bare C54-TiSi2(001), tricarbonyl(trimethylenemethane)ruthenium adsorbed on a full inhibitor layer of trimethoxy(propyl)silane (bound by Si(nPr)(OMe)3 → SiC5H13O2* + CH3O*; 1.3 per nm²), less one molecule per cell,, 1.57 nm² cell
functional: transition-state theory on rev-vdW-DF2//r2SCAN+rVV10
remark: not checked against measurements; the slab has a lower form; with estimated vibrations
kB T² d ln k_des/dT for molecular desorption at 250 °C: 3.04 eV
base-10 logarithm of the rate constant for desorption of the intact molecule in s⁻¹ at 150 °C: -17.0
base-10 logarithm of the rate constant for desorption of the intact molecule in s⁻¹ at 250 °C: -10.1
base-10 logarithm of the rate constant for desorption of the intact molecule in s⁻¹ at 350 °C: -5.4

anatase TiO2 co-doped with 4 In and 4 Sb on Ti sites per 8 formula units, most stable of the configurations tested, unstressed I-4m2 structure, axes as in ideal anatase with a ≤ b
functional: DFT-LDA
remark: the same calculation in r2SCAN+rVV10 missed its lab check
a-axis soft-mode frequency: 237 1/cm
frequency of the soft mode polarized along b: 237 1/cm
ω_soft (E ∥ c): 236 1/cm
soft-mode fraction of the ionic dielectric tensor component ε_ion,aa: 0.61
soft-mode share of the b-axis lattice permittivity: 0.61
fraction of the c-axis ionic permittivity due to the soft mode: 0.40

hydroxylated m-ZrO2(-111) slab carrying 4.5 bridging OH per nm², reaction O-H* + Zr(NMe2)4 → O-Zr(NMe2)3* + HNMe2 (Zr(NMe2)4 = tetrakis(dimethylamido)zirconium) at a full inhibitor layer of bis(dimethylamino)dimethylsilane (bound by SiMe2(NMe2)2 + H* → SiC4H12N* + C2H7N; 2.3 per nm²), less one molecule per cell,, 10 Pa gas pressure, 1.33 nm² cell
functional: transition-state theory on r2SCAN+rVV10
remark: not checked against measurements; with estimated vibrations
Arrhenius Ea of the reaction from the adsorbed state at 250 °C: 0.44 eV
log10(A / s⁻¹) for the reaction from the adsorbed state at 250 °C: 13.1
log10(k/s⁻¹) from the adsorbed state at 250 °C: 8.9
log10(k_−1/s⁻¹) for the reverse step at 250 °C: 8.0
log10 of the reactive uptake coefficient at 250 °C: 0.0

single Ir adatom on suspended single-layer 1H-MoS2 containing one S vacancy in its upper face, at 2% biaxial tension, landing site for approach from below
functional: r2SCAN+rVV10
remark: this method missed its lab check
z (mid-plane of the sheet = 0): -2.61 Å

transformation of Cl2 plus SiH(SiH3)3 into SiH3Cl plus SiHCl(SiH3)2 under aqueous conditions, pure water as a continuum only, non-dissociated solutes at 1 mol/L
functional: ωB97M-V/C-PCM//B3LYP-D4
remark: checked against only a few measurements
ΔG_rxn at 25 °C: -345.9 kJ mol⁻¹

HfF4(100) carrying one additional HfF4 formula unit, reaction Hf* + 4 F* + CH4(g) → HfF3(CH3)(g) + HF(g) at the added Hf atom (originally bonded to 6 F), 1.52 nm² supercell
functional: RPBE//r2SCAN+rVV10
remark: r2SCAN+rVV10 missed its lab check on which materials etch
energy change of the overall reaction per etched atom: 2.08 eV

the reaction SiClF* → SiCl* + F* on Si-terminated IrSi(011) (axes b < a < c)
functional: optB88-vdW//rev-vdW-DF2
remark: the same calculation in rev-vdW-DF2 missed its lab check
forward barrier Ea,fwd, referenced to the adsorbed reactant: 0.41 eV

bare NiSi(010), in the setting Pnma, whose b is the shortest axis, surface Si atom (bonded to 4 Ni and Si, and to F of the adsorbate; 0.1 Å above the adsorbate-free surface's top heavy atom) beside reacted CF2 (split into CF (on Ni and Si) and F (on Si)), coverage 0.89 per nm²
functional: RPBE ΔSCF on r2SCAN+rVV10 geometries
remark: its lab check passed, but had no case like this; the thin slab distorts; the surface is metastable, as it has a lower form; other products may be lower
Si 2p3/2 XPS peak position on a Fermi-referenced binding-energy scale calibrated with one measured line: 100.03 eV
ΔEB(Si 2p3/2) relative to the substrate line: 0.36 eV

Pca2_1 Hf0.5Zr0.5O2 (100) slab in vacuum (8 cation layers), c-axis polarization, plane-by-plane Hf/Zr alternation, top and bottom each with 2 × (2 F in place of one O) per 26 Å² cell
functional: HSE06 on r2SCAN+rVV10 geometries
remark: not checked against measurements; the k-mesh can miss a band edge
ionisation potential at the positive polar surface: 10.22 eV
ionization potential (IP) of the negative polar face: 10.45 eV
electron affinity χ of the positively poled surface: 4.64 eV
χ (P⁻ surface): 4.87 eV
calculated bandgap energy (counting any surface states): 5.58 eV

two-atom system of uncharged Zr and In in free space, most stable electronic state found, E = 0 for the dissociated atoms
functional: scalar-relativistic PBE0
remark: not checked against measurements
two-body interaction energy at 0.7 Å separation: 973.1 eV
two-body interaction energy at 0.8 Å separation: 577.8 eV
two-body interaction energy at 0.9 Å separation: 352.8 eV
two-body interaction energy at 1 Å separation: 224.2 eV
two-body interaction energy at 1.1 Å separation: 147.2 eV
two-body interaction energy at 1.2 Å separation: 98.75 eV

an O vacancy with added H near the interface of amorphous HfO2 on amorphous SiO2, 1.2 Å into the amorphous HfO2 from interface 1
functional: TASK
remark: one site in one model; a metastable level in HSE06; the glass itself may hold the carrier; the passivant doesn't stay bonded at the defect; the same calculation in HSE06 missed its lab check
(+2/+1) charge transition level above the VBM of amorphous HfO2: 0.85 eV

aqueous Si–H oxidation of Si(OH)F2-H with peracetic acid as the oxidant, explicit solvation by 3 extra waters, 1 molar etchant, oxidation in more than one elementary step
functional: ωB97M-V/C-PCM//B3LYP-D4
remark: this method missed its lab check; probably too high, as this functional overestimates saddles with a long O-O bond
Gibbs energy of the fourth transition state relative to the separated reactants (H-O forms, Si-H breaks and O-O breaks, 25 °C): 88.9 kJ/mol